Calculated properties

Task: estimate the binary-encounter-Bethe (BEB) theory on Hartree-Fock orbitals with an ωB97M-V threshold result for gaseous BaMe (name: methylbarium) (remark: not checked against measurements; too low, as an outer core shell is left out).
Answer: ionization rate constant K_iz for Maxwellian electrons at T_e = 2 eV 9e-15 m³/s, ionization rate constant K_iz for Maxwellian electrons at T_e = 3 eV 2.5e-14 m³/s, ionization rate constant K_iz for Maxwellian electrons at T_e = 5 eV 6.6e-14 m³/s and ionization rate constant K_iz for Maxwellian electrons at T_e = 10 eV 1.6e-13 m³/s

Task: estimate the binary-encounter-Bethe (BEB) theory on Hartree-Fock orbitals with an ωB97M-V threshold result for gaseous SnCl2(NEtMe) (name: dichloro(ethylmethylamido)tin) (remark: not checked against measurements).
Answer: ionization rate constant K_iz for Maxwellian electrons at T_e = 2 eV 6e-16 m³/s, ionization rate constant K_iz for Maxwellian electrons at T_e = 3 eV 4.6e-15 m³/s, ionization rate constant K_iz for Maxwellian electrons at T_e = 5 eV 2.9e-14 m³/s and ionization rate constant K_iz for Maxwellian electrons at T_e = 10 eV 1.4e-13 m³/s

Task: estimate the binary-encounter-Bethe (BEB) theory on Hartree-Fock orbitals with an ωB97M-V threshold result for gaseous CuCp (name: (cyclopentadienyl)copper) (remark: not checked against measurements; Hartree-Fock's electronic state may differ from DFT's).
Answer: ionization rate constant K_iz for Maxwellian electrons at T_e = 2 eV 9.4e-16 m³/s, ionization rate constant K_iz for Maxwellian electrons at T_e = 3 eV 4.9e-15 m³/s, ionization rate constant K_iz for Maxwellian electrons at T_e = 5 eV 2.3e-14 m³/s and ionization rate constant K_iz for Maxwellian electrons at T_e = 10 eV 9.6e-14 m³/s

Q: What does binary-encounter-Bethe (BEB) theory on Hartree-Fock orbitals with an ωB97M-V threshold give for gaseous TiOI2 (name: diiodooxotitanium) (remark: not checked against measurements; Hartree-Fock's electronic state may differ from DFT's)?
A: The ionization rate constant K_iz for Maxwellian electrons at T_e = 2 eV is 5.3e-16 m³/s, the ionization rate constant K_iz for Maxwellian electrons at T_e = 3 eV is 4.2e-15 m³/s, the ionization rate constant K_iz for Maxwellian electrons at T_e = 5 eV is 2.6e-14 m³/s and the ionization rate constant K_iz for Maxwellian electrons at T_e = 10 eV is 1.2e-13 m³/s.